According to LDA, a (100) slab of Ti2SiGe (about 7 Å thick (on the ordered crystal's own axes), with V for the outermost Ti) has a DOS within ~0.2 eV of EF of 0.854 states/eV per atom, a spin polarization P close to the Fermi level of 14.98 % and a largest atomic spin magnetic moment of 0.791 μB.
According to MACE-MPA-0 (machine-learned potential), As substituting for P in CeOs4P12 (Im-3) (1 in 24) has a substitution energy E_sub of 0.5 eV.
At the PBEsol level, a neutral O vacancy (site 1 of 4) in BaSrTi2O6 (Pm) (30-atom cell) shows an average nearest-neighbor outward relaxation at the defect site of 0.138 angstrom and a largest atomic shift in the host crystal of 0.179 angstrom.
At the PBE+D3(BJ) level, a nanosheet of SnZnSe2 (R3m) (1 layer) shows an enthalpy of formation of -0.3 eV/atom.
According to PW91, a (11-20)-oriented surface of MnFe3 (P-6m2) (3.7 Å film) (remark: doubtful) has a DOS within ~0.2 eV of EF of 1.671 states/eV per atom.
According to LDA, a (11-20)-oriented surface of BiSb (R3m) (11.2 Å film) (remark: doubtful: the gap is so narrow that the bands may be crossed or inverted) has a theoretical smallest direct gap of 0.271 eV.
According to PBE+D3(BJ), an antimony atom occupying a selenium lattice site (site 1 of 4) in Cd3Se2Te (P3m1) (25% Sb) (remark: doubtful) has a M_tot per cell of 0.168 μB and a largest atomic spin magnetic moment of 0.135 μB.
At the r²SCAN level, P substituting for Sb (site 3 of 6) in Ga7AsSb6 (Cm) (1 in 18) (remark: doubtful) shows a DOS within ~0.4 eV of EF of 0.022 states/eV per atom.
At the PBE level, a (001) film of VNi2 (about 8 Å thick, with Pt for the outermost Ni) shows a DOS within ~0.2 eV of EF of 1.066 states/eV per atom.
According to PBEsol, the (010) surface of Li2AgCl3 (Immm) (7.9 Å film) has an EA of 2.8 eV.
At the PBEsol level, a sulfur atom occupying a nitrogen lattice site (next to 1 Al and 3 Ga) in GaAlN2 (P3m1) (under -2% of biaxial strain in the (0001) plane, 1 in 18) shows a length of lattice vector a of 3.083 angstrom, a unit-cell parameter c of 5.273 angstrom, a ⟨d⟩ from the doped site to its 4 NNs of 2.228 angstrom and a per-atom volume change ΔV/V0 of 2.446 %.
According to RPBE, the (11-20) surface of Cd2HgS2Se (P3m1) (4.3 Å film) (remark: doubtful: it includes the strain energy of another functional's geometry) has a γ_surf of 0.2 J/m2.